DFT results

formula & symmetry & case & functional & result \\
\hline
orthorhombic CsAlS$_{2}$ & Ama2 & - & PBEsol & ε(0) 8.1 \\
tetragonal BeGaAlSe$_{4}$ & I-4 & - & LDA & electron effective mass 0.17 m0 \\
Zr2N2Se & P63/mmc & +1% biaxial strain in the (0001) plane, other dimensions held & HISS & calculated bandgap energy 1.56 eV \\
rhombohedral CdGa$_{4}$As$_{4}$Te & R3m & - & r2SCAN+D3(BJ)-ATM & mean atomic volume 24.5 Å³/atom \\
orthorhombic TiNbPtAl$_{5}$ & Pmm2 & - & HISS & calculated bandgap energy 0.00 eV \\
rhombohedral Ba$_{2}$AgO$_{2}$F & R-3m & - & r2SCAN & calculated min. direct gap 3.119 eV \\
rhombohedral InAl$_{3}$PSb$_{3}$ & R3m & keeping the GaAl$_{3}$PSb$_{3}$ lattice & r2SCAN & wavenumber of the lowest-lying optical phonon at the Brillouin zone centre (negative if imaginary) 39.99 cm^-1 \\
monoclinic NiPtPd$_{8}$Bi$_{2}$ & C2/m & - & BEEF-vdW & calculated bandgap energy 0.00 eV \\
trigonal HfNbZnC & P-3m1 & - & r2SCAN & DOS within ~0.2 eV of E$_{F}$ 0.574 states/eV per atom \\
SrCaZn2Cl8 & I-4 & +3.6% shear strain between [001] and [110] & HSE06 & calculated min. direct gap 5.939 eV \\
cubic Nb$_{6}$RhPt & Pm-3 & - & LAK & ΔH$_{f}$ -0.41 eV per atom \\
triclinic CuSnF$_{6}$ & P-1 & -4.5% strain applied along the [010] axis & PBEsol & largest on-site spin moment 0.751 Bohr magnetons; strain energy 2.136 meV/atom; applied uniaxial stress (σ > 0 for tension) -1.159 GPa \\